r2SCAN meta-GGA predicts that S at the Σ19 (331)[1-10] symmetric tilt grain boundary in fcc Cu (substituting for Cu on the boundary plane, one solute atom per 1.11 nm²) (remark: this method missed its lab check) has an E_seg relative to a substitutional site in bulk Cu (negative if bound) of -0.64 eV. r2SCAN meta-GGA predicts that Si at the coincidence interface of Cu(111) with C-terminated 3C-SiC(-1-1-1) (substituting on the most compressed Cu site, one solute atom per 0.72 nm², matched at 13:9 surface cells, rotated by 13.9°, SiC strained by -1.4% and -1.4%) (remark: not checked against measurements; an idealized interface, with no sites tried inside the SiC) has an E_seg relative to a substitutional site in bulk Cu (negative if bound) of -0.56 eV. DFT (PBEsol) predicts that Cl at the coincidence-site interface formed by Cu(111) and wurtzite-type AlN(0001) with Al termination (0.72 nm² of interface per solute atom, surface cell ratio 13:9, relative rotation 13.9°, residual AlN strain -2.2% / -2.2%) (remark: not checked against measurements; an idealized interface, with no sites tried inside the AlN) has a segregation energy at the preferred site with respect to the substitutional position in bulk Cu (negative = exothermic) of -1.59 eV. DFT (PBEsol) predicts that P at the Cu(111)/TaN(0001) coincidence interface with Ta-terminated WC-type TaN (0.66 nm² of interface per solute atom, surface cell ratio 4:3, relative rotation 30°, residual TaN strain -0.6% / -0.6%) (remark: not checked against measurements; an idealized interface, with no sites tried inside the TaN) has a segregation energy at the preferred site with respect to the substitutional position in bulk Cu (negative = exothermic) of -0.75 eV. r2SCAN meta-GGA gives interfacial Mg at coincident Cu(111)/Ru(0001) (areal solute density 1/0.72 nm⁻², commensurate 13:12 surface cells, θ = 16.1°, ε(Ru) = -2.7%, -2.7%) (remark: not checked against measurements; an idealized interface, with no sites tried inside the Ru) a segregation energy at the preferred site with respect to the substitutional position in bulk Cu (negative = exothermic) of -0.21 eV. r2SCAN meta-GGA predicts that interfacial Cl at coincident Cu(111)/Ti(0001) (areal solute density 1/0.66 nm⁻², commensurate 4:3 surface cells, θ = 30°, ε(Ti) = -0.6%, -0.6%) (remark: not checked against measurements; an idealized interface, with no sites tried inside the Ti; a lower, rearranged form isn't counted) has a segregation energy at the preferred site with respect to the substitutional position in bulk Cu (negative = exothermic) of -1.34 eV.